Simulation summary

wurtzite MgO (101̄0) surface (space group P6₃mc), 5.7 Å thick film
functional: LAK
electron affinity: 2.5 eV
experiment: MgO (Fm-3m): electron affinity 0.85 eV

Co₄Pd₃ intermetallic (space group C2/m), (100) surface plane, 15.6 Å thick film
functional: PBEsol
work function: 4.8 eV

SiGe₅N₈ (space group I4̄)
functional: PET-OMat-S+D3(BJ) (machine-learned potential)
shear modulus (Hill average): 107.5 GPa
Young's modulus (Hill average): 273.5 GPa
highest zone-centre vibration of the computed cell: 862.4 cm⁻¹
energy of mixing from Ge3N4 and Si3N4 in the I-43d structure: 3.616 meV/atom

FeSb₂ (iron antimonide), slab model of the (001) surface, approx. thickness 8 Å, Cr instead of the outermost Fe
functional: PBE
computed band gap: 0.0 eV

Ge₂Si (space group P3m1)
functional: SCAN
computed widest gap near the Fermi level: 0.347 eV
computed gap between filled and empty levels: 0.347 eV

TiCrFe₂S₄ (titanium chromium iron sulfide) (space group P2/m)
functional: PBE
volume: 15 Å³ per atom

Ge₂InSbTe₅ (space group P3m1), Bi at the Te position (site 3 of 5), 1 of 20 replaced
functional: rVV10
density of states within about 0.4 eV of the Fermi level: 0.357 states/eV per atom

NaIn₂Ga₃O₆ (sodium indium gallium oxide), two-dimensional (2D) nanosheet
functional: PBE
remark: doubtful: the cell and its end members may not have kept one structure
energy of mixing from InGaO2 and NaGaO2 as such sheets: -66.90 meV/atom

MgZnRh₄O₈ (magnesium zinc rhodium oxide) (space group F4̄3m)
functional: PBE
formation energy: -1.1 eV per atom

Co3NiSi8 (space group Pmmm), neutral Si vacancy (next to 4 Co), 24-atom cell, from the pure elements
functional: PBE
formation energy: 2.2 eV

Mg₃PbO₄ (magnesium lead oxide) (space group I4mm)
functional: PBE+D3(BJ)
static dielectric constant: 8

Ni3IrSi4 (space group Pm)
functional: PET-OMat-S (machine-learned potential)
bulk modulus: 176 GPa